According to B3LYP-D4/C-PCM, the reaction of HfF₃-NHHf(OH)₃ (a model cluster for the oxidized hafnium nitride surface) with H₂O₂ in water that breaks the Hf–N bond without O–O cleavage (3 additional explicit water molecules, 1 M etchant, pathway in which the metal first binds the incoming group) (remark: this method missed its lab check; the metal has fewer neighbors than in many solids, so may react far more easily than its film; the metal may hold too few waters; ωB97M-V's barriers on metals are below measured ones; forms with a further bridge, which can be much lower, were left out) has a Gibbs energy rise at 25 °C (between the two points that set ωB97M-V's barrier) of 57.7 kJ/mol.
At the ωB97M-V/SMD//B3LYP-D4 level, the aqueous cleavage of the In-O bond of In(OH)2(H2O)-OGa(OH)2(H2O) (a cluster model of an oxide of In, Ga, Zn or Sn, such as IGZO or ITO) by H3PO4 (3 further explicit waters, etchant at 1 mol/L, a path on which the metal first binds the new group) (remark: this method missed its lab check; includes the metal's uptake of water; the metal may hold too few waters; forms with a further bridge, which can be much lower, were left out) shows a Gibbs energy of the first transition state relative to the separated reactants (In-O forms, 25 °C) of -58.6 kJ/mol, a Gibbs energy of the intermediate relative to the separated reactants (with the bond whole and a new group other than water on the metal, 25 °C) of -104.2 kJ/mol, a Gibbs energy of the second transition state relative to the separated reactants (In-O breaks, 25 °C) of -60.6 kJ/mol and a Gibbs energy of the product complex relative to the separated reactants (25 °C) of -94.1 kJ/mol.
At the HISS + one-dimensional multiphonon theory with HSE06 coupling level, Ga on Si's site next to a vacancy of Si in 4H-SiC in P63mc (on the hexagonal site of Si and the quasi-cubic site of Si, net spin 3 μB at charge -2 and 2 μB at charge -3) (remark: the spin is unsure; the pair isn't bound at some charges; from an extrapolated curve; such values missed their lab check badly, and real capture can be far faster) shows a direct multiphonon capture cross-section at 300 K (electron capture at charge -2) of 3.9e-21 cm².
According to transition-state theory on rev-vdW-DF2 with r2SCAN+rVV10's prefactor, a single F atom adsorbed on monolayer 1T-ZrS₂ (remark: the same calculation in r2SCAN+rVV10 missed its lab check on barriers) has a rate per path of hopping in the easiest direction (25 °C) of 8.8 s⁻¹, a rate per path of hopping in the easiest direction (100 °C) of 2000 s⁻¹, a rate per path of hopping in the easiest direction (250 °C) of 940000 s⁻¹ and a rate per path of hopping in the easiest direction (400 °C) of 2.9e+07 s⁻¹.
At the binary-encounter-Bethe (BEB) theory on G0W0 levels//ωB97X-D3(BJ) level, gaseous AlMe(NHtBu) (name: (tert-butylamido)(methyl)aluminium) (remark: not checked against measurements) shows a total electron-impact ionization cross section at 50 eV of 20.5 Å², a total electron-impact ionization cross section at 70 eV of 21.3 Å², a total electron-impact ionization cross section at 100 eV of 20.3 Å², a total electron-impact ionization cross section at 200 eV of 15.7 Å², a total electron-impact ionization cross section at 500 eV of 9.06 Å² and a total electron-impact ionization cross section at 1000 eV of 5.44 Å².
According to PBEsol on r2SCAN geometries, dissolved Na in Mo2C in Pbcn (rich limits set by the pure elements or spontaneous vacancies, ignoring other compounds) (remark: not checked against measurements) has an equilibrium activation energy of diffusion as an interstitial, from its most stable site (Mo-rich) of 4.70 eV and an equilibrium activation energy of diffusion as an interstitial, from its most stable site (C-rich) of 5.00 eV.
At the collision-limit rate theory on CCSD(T)//ωB97X-D3(BJ) level, the ligand-exchange pathway from Zr(CH₃)₃Cl + Al(CH₃)₃ to Zr(CH₃)₄ + Al(CH₃)₂Cl in the gas phase (remark: not checked against measurements; no saddle was found, and the real rate may be far lower) shows a log10 of an upper bound on the rate constant in cm³ molecule⁻¹ s⁻¹ (100 °C, high-pressure limit) of -15.1, a log10 of an upper bound on the rate constant in cm³ molecule⁻¹ s⁻¹ (200 °C, high-pressure limit) of -13.8, a log10 of an upper bound on the rate constant in cm³ molecule⁻¹ s⁻¹ (300 °C, high-pressure limit) of -12.8 and a log10 of an upper bound on the rate constant in cm³ molecule⁻¹ s⁻¹ (400 °C, high-pressure limit) of -12.2.
According to DD-PBE0 on HSE06 geometries, the V_In–N_O center in c-indium oxide (charge +1, spin 1/2, on the In site with 6 O at a mean 2.19 Å, about C1 symmetry, nucleus: In with 6 O at 2.15 to 2.33 Å, 3.49 Å from the atom with the most spin) (remark: this charge is never the stable one) has a quadrupole coupling eQVzz/h of ¹¹⁵In of 191 MHz and a net spin on the atom (in its Voronoi cell) of 0.003 electrons.